Computed values

Q: What does HSE06 give for LaAg3Al2 in P6/mmm?
A: The mean density of states in a window of roughly ±0.4 eV centred on EF is 0.461 states/eV per atom.

Task: estimate the GGA-PBEsol result for substitutional Sb on the Sn site (next to 3 Au and 3 Cu) in AuCu₂Sn₃ intermetallic in P6₃/mmc (1 in 18).
Answer: mean density of states in a window of roughly ±0.4 eV centred on EF 0.327 states/eV per atom

Q: What does optB88-vdW give for substitutional W on the Mo site (site 1 of 3) in Mo₃VS₃Te₅ in P1 (1 in 6)?
A: The mean density of states in a window of roughly ±0.4 eV centred on EF is 0.331 states/eV per atom.

Task: estimate the PBEsol+SOC result for a neutral Cu-site vacancy in uranium copper arsenide UCu₂As₂ in P3̄m1 (30-atom cell).
Answer: mean density of states in a window of roughly ±0.4 eV centred on EF 0.982 states/eV per atom, net spin magnetisation per cell 9.433 Bohr magnetons, maximum atom-resolved spin moment 1.612 Bohr magnetons and maximum magnitude of the site-projected orbital moment 2.222 Bohr magnetons

Q: What does LDA give for substitutional Co on the Fe site in LaFeCN in P4/nmm (1 in 8)?
A: The mean density of states in a window of roughly ±0.4 eV centred on EF is 0.364 states/eV per atom.

Task: estimate the MS0 result for Sc6GeTe3S2 in C2.
Answer: mean density of states in a window of roughly ±0.4 eV centred on EF 0.467 states/eV per atom

Q: What does GGA-PBEsol give for substitutional Cu on the Co site (site 2 of 3) in yttrium iron cobalt silicide Y₂FeCo₃Si₄ in P4̄m2 (1 in 12)?
A: The mean density of states in a window of roughly ±0.4 eV centred on EF is 0.623 states/eV per atom.

Task: estimate the SCAN result for β-WP₂.
Answer: mean density of states in a window of roughly ±0.4 eV centred on EF 0.164 states/eV per atom

Task: estimate the r²SCAN result for a neutral Ni-site vacancy in CoNi₂Zn intermetallic in I4/mmm (32-atom cell).
Answer: mean density of states in a window of roughly ±0.4 eV centred on EF 0.752 states/eV per atom, spin polarization near EF -60.24 %, net spin magnetisation per cell 21.3 Bohr magnetons and maximum atom-resolved spin moment 1.921 Bohr magnetons

Task: estimate the GGA-PBEsol result for Cs₂OsCl₅Br in I4mm.
Answer: mean density of states in a window of roughly ±0.4 eV centred on EF 0.459 states/eV per atom, spin polarization near EF -87.43 % and maximum atom-resolved spin moment 1.221 Bohr magnetons

Task: estimate the LDA result for La6BiSe5 in C2/m.
Answer: mean density of states in a window of roughly ±0.4 eV centred on EF 0.502 states/eV per atom

Task: estimate the HSE06 result for substitutional Ge on the Ni site in CrB-type NiB (1 in 12).
Answer: mean density of states in a window of roughly ±0.4 eV centred on EF 0.275 states/eV per atom

Q: What does r²SCAN give for Co₅Ag₂Cu intermetallic in P3m1?
A: The mean density of states in a window of roughly ±0.4 eV centred on EF is 0.628 states/eV per atom, the spin polarization near EF is -59.70 % and the maximum atom-resolved spin moment is 2.034 Bohr magnetons.

Q: What does SG4 give for a freestanding sheet of hafnium zirconium niobium sulfide HfZrNbS₆?
A: The mean density of states in a window of roughly ±0.4 eV centred on EF is 0.457 states/eV per atom.

Q: What does r2SCAN+SOC give for substitutional Al on the Si site (7-fold site) in palladium gold silicide Pd₂AuSi₄ in R3̄m (1 in 28)?
A: The mean density of states in a window of roughly ±0.4 eV centred on EF is 0.298 states/eV per atom.

Task: estimate the GGA-PBEsol result for Ta substituting for Mo in W7Mo in R-3m (1 in 4).
Answer: mean density of states in a window of roughly ±0.4 eV centred on EF 0.521 states/eV per atom

Task: estimate the r²SCAN result for MoPt₂ intermetallic in C2/m.
Answer: mean density of states in a window of roughly ±0.4 eV centred on EF 0.573 states/eV per atom

Q: What does HSEsol give for a neutral Ca-site vacancy in calcium nickel indium silicide Ca₂Ni₄InSi₃ in P4̄m2 (30-atom cell)?
A: The mean density of states in a window of roughly ±0.4 eV centred on EF is 0.416 states/eV per atom.

Task: estimate the GGA-PBEsol result for a neutral P-site vacancy in BaPd₂PAs in I4/mmm (30-atom cell).
Answer: mean density of states in a window of roughly ±0.4 eV centred on EF 0.445 states/eV per atom

Task: estimate the GGA-PBEsol result for substitutional Zn on the Al site in Nb₆PtAl intermetallic in Pm3̄ (1 in 4).
Answer: mean density of states in a window of roughly ±0.4 eV centred on EF 1.141 states/eV per atom

Task: estimate the r²SCAN result for substitutional Si on the B site in BaScB₂O₆ in R3̄ (1 in 8).
Answer: mean density of states in a window of roughly ±0.4 eV centred on EF 0.393 states/eV per atom

Q: What does r²SCAN give for a neutral Mg-on-Zn antisite in Mg2CoZn3 in R-3m (24-atom cell)?
A: The mean density of states in a window of roughly ±0.4 eV centred on EF is 0.445 states/eV per atom.

Q: What does GGA-PBEsol give for substitutional Hf on the Y site (5-fold site) in yttrium cobalt silicide Y₅Co₂Si in Fmmm (1 in 20)?
A: The mean density of states in a window of roughly ±0.4 eV centred on EF is 1.000 states/eV per atom.

Task: estimate the OFR2 result for substitutional Zn on the Si site in barium copper aluminum silicide BaCuAlSi₂ in I4̄m2 (1 in 10).
Answer: mean density of states in a window of roughly ±0.4 eV centred on EF 0.235 states/eV per atom